First-principles data

- bixbyite In2O3 [Ia-3], H on O's site, charge +1: DFT (r2SCAN) minimum hydrogen–indium separation r_min 2.06 Å, distance between H and its 2nd closest neighboring In atom 2.17 Å, H–In distance (3rd nearest In atom) 2.46 Å, separation between hydrogen and its 4th closest neighboring indium atom 2.51 Å
- indium phosphide, substitutional hydrogen impurity at the phosphorus site (HP), charge state +2, H relaxed off-center: DFT (PBEsol) interatomic distance from H to each of its 2 nearest In among the neighbours of H and of its original site 2.08 Å, H–In stretching force constant for the 2 nearest In atoms among the neighbors of H and of its initial site 0.5 eV/Å², H–In distance (3rd to 4th nearest In among the neighbors of H and of its initial site) 3.70 Å, longitudinal spring constant between hydrogen and its 3rd through 4th nearest indium atoms among the neighbors of its relaxed and initial positions -0.2 eV/Å²